First-principles data

Q: What does r²SCAN+rVV10 give for the Bi(Cd) defect in wurtzite CdS?
A: The nearest-neighbor Bi-S distance (charge state 0) is 2.70 Å and the Bi off-site displacement, q = 0 is 0.70 Å.

Q: What does DD-RSH-CAM give for the Bi(Zn) defect in zincblende ZnS (No. 216) (remark: this charge state isn't settled)?
A: The nearest-neighbor Bi-S distance (charge state +2) is 2.56 Å and the Bi off-site displacement, q = +2 is 0.05 Å.